| compound | symmetry | case | theory | remark | result |
|---|---|---|---|---|---|
| amorphous In-Zn-O with In:Zn = 2:1 | - | In atom (bonded to 5 O; to 6 O without the defect; 2.06 Å from the defect) at an O vacancy (charge +2; the missing O was bonded to 4 In; nearest metals In at 2.1 Å, In at 2.3 Å, In at 2.5 Å, In at 2.6 Å and In at 3.3 Å) | r2SCAN | not checked against measurements; a learned potential made the glass; without the cell's charged background, about 0.2 eV higher per unit of positive charge; with the core hole its sign may differ | initial-state In 1s core-level shift (CLS) from the mean In binding energy in the defect-free film 0.02 eV; ΔE_B(In 1s, initial state) with respect to the same site in the defect-free cell 0.68 eV |
| reactant complex (RC) for the ligand-exchange reaction HfHF3 + BH3 → HfH2F2 + BH2F in the gas phase | - | singlet | ωB97M-V//ωB97X-D3(BJ) | not checked against measurements | relative enthalpy ΔH at 298 K (isolated reactants taken as zero) -194.9 kJ mol⁻¹ |
| Cl loss from CoCl2* to give CoCl* and Cl* on the Si-terminated (111) facet of CoSi2 already carrying 6.3 I adatoms per nm² | - | 1.12 nm² cell | harmonic transition-state theory on optB88-vdW//rev-vdW-DF2 | the same calculation in rev-vdW-DF2 missed its lab check on clean surfaces' barriers; the layer has a lower arrangement that the search missed; the saddle has no imaginary mode on a rigid slab; counts from the reactant's rearranged layer; the top may be too high, as its layer is in a higher form than the reactant's | log10 of the backward rate constant in site⁻¹ s⁻¹ at 300 °C and unit coverages -0.1; common logarithm of the reaction probability per surface collision from the gas phase at 300 °C, layer blocking not included 0.0 |
| Si-doped GaAlAs2 (P-4m2, 1.56% of As sites substituted, 3.4×10²⁰ cm⁻³) | - | ordered alloy, periodic array of neutral dopants, at the undoped r2SCAN lattice, no spin-orbit coupling | LAK on r2SCAN geometries | not checked against measurements | depth of the Fermi level below the VBM 0.115 eV; E_C − E_F 1.866 eV |
| amorphous Ga2O3 | - | Ga atom (bonded to 5 O at 1.88 to 2.00 Å) (the lower in coupling of 2 such), defect-free, quenched sample 5 | r2SCAN with semicore states | such values missed their lab check; a learned potential made the glass | ⁷¹Ga C_Q 21.1 MHz |
| Ni at the Σ9 (221)[1-10] symmetric tilt grain boundary in fcc Rh | - | substituting for Rh, 1.15 solute atoms per nm² | PBEsol + Landauer transport | the same calculation in r2SCAN missed its lab check on pure metals' clean boundaries; what a magnetic solute adds depends strongly on the functional; the functionals differ on the solute's moment; may not be converged; its magnetic state is unsure | spin-up channel area-specific resistance 0.856 fΩ m²; RA of the spin-down channel alone 0.856 fΩ m² |
| cubic GaP | - | H–S defect pair (H_i–S_P), charge 0 | r2SCAN | such values missed their lab check, which had only other elements; one k-point can split like atoms by about 0.3 eV | initial-state Ga 2p core-level shift ΔE_B with respect to the perfect crystal for the atom at 0.8 Å from the defect centre -0.67 eV; initial-state P 2p BE shift vs. the perfect crystal (avg. of 2 atoms, 2.4 Å from defect center) -0.15 eV; initial-state P 2p core-level shift ΔE_B with respect to the perfect crystal for the atom at 2.5 Å from the defect centre -0.15 eV; initial-state Ga 2p BE shift vs. the perfect crystal (avg. of 3 atoms, 3.8 Å from defect center) -0.12 eV; initial-state Ga 2p BE shift vs. the perfect crystal (avg. of 3 atoms, 3.9 Å from defect center) 0.39 eV; average initial-state P 2p core-level shift (CLS, binding-energy scale) from pristine bulk for 3 atoms in the shell 4.5 Å from the defect center, lower in value of the shell's 2 environments -0.09 eV |
| single Zr-for-Si substitution in the top atomic layer of the Si-terminated (112) facet of tetragonal-phase WSi2 | - | - | rev-vdW-DF2 | - | height of the zirconium atom over the uppermost atoms of the pristine surface 0.32 Å; off-site displacement of Zr 0.33 Å; Zr–W NN distance 2.69 Å; Zr–Si NN distance 2.75 Å; AIM atomic charge q_Zr 1.19 e; maximum displacement of the host atoms 0.18 Å |
| monoclinic ZrO2 | P21/c, #14 | vacancy–La defect pair (V_O–La_Zr), in its lowest form at each charge | r2SCAN | not checked against measurements | P_min (q = +1, E_F at VBM), lowest principal value of the elastic dipole tensor P_ij (P > 0 for expansion) 4.6 eV; elastic dipole P_mid (intermediate eigenvalue, positive for outward expansion of the crystal), charge +1, E_F = VBM 11.7 eV; largest principal value of the elastic dipole tensor in charge state +1 with the Fermi level at the VBM (positive for lattice expansion) 15.0 eV |
| transition state of the gas-phase reaction CoCp2 + SiF(OSiH3)3 → CoCpF + Si(OSiH3)3(cyclo[CHCHCHCHCH]) | - | quartet path; second reactant: a molecular model of a fluoride; surface modeled: silica | ωB97X-D3(BJ) | - | interatomic distance R(Co-C) of the cleaving bond 2.29 Å; Mayer bond index of the breaking Co···C bond 0.83; interatomic distance R(Si-F) of the cleaving bond 1.83 Å; Mayer bond index of the breaking Si···F bond 0.55; length of the developing cobalt–fluorine bond 1.99 Å; Mayer bond order of the developing cobalt–fluorine bond 0.30 |
| parallel-plate capacitor of wurtzite-type Al0.67Sc0.33N(0001) with both Mo(110) plates grounded | - | 8 cation planes thick, ordered alloy with zigzag chains of the rarer cation, bcc Mo strained to fit the film, abrupt single-domain model, with Pt in place of the metal of the electrode's first plane at its top interface, polarized away from the top interface | LDA on r2SCAN+rVV10 geometries | the same calculation in HSE06 missed its lab check; an electrode reconstructed | electron barrier height for polarization directed away from the interface 1.51 eV; Φ_n (P pointing toward the interface) 1.01 eV; hole SBH at the interface on the tail side of the polarization vector 1.11 eV; Φ_p (P pointing toward the interface) 1.61 eV |
| the gas-phase reaction MoCp2 + Si(OH)(CH3)(OSiH3)2 → MoH(OSi(CH3)(OSiH3)2)Cp2 | - | second reactant: a molecular model of a silanol beside a methyl; surface modeled: a low-k organosilicate | ωB97X-D3(BJ) | - | transition-state entropy relative to the separated reactants at 298 K and 1 bar for the triplet pathway -209.9 J/(mol K); zero-point energy contribution to the activation enthalpy relative to the separated reactants on the triplet pathway -0.7 kJ mol⁻¹ |